Computed values

| formula | case | functional | remark | core-level O 1s binding-energy shift (relative to its element's mean in the defect-free film) [eV] |
|---|---|---|---|---|
| amorphous InGaZnO4 of low density (4.75 g/cm³) | O atom (neighbours Ga at 1.83 Å (which has 4 O), Zn at 2.03 Å (4 O), In at 2.17 Å (5 O)), defect-free, quenched sample 7 | LAK ΔSCF on r2SCAN geometries | not checked against measurements; a learned potential made the glass | 0.07 |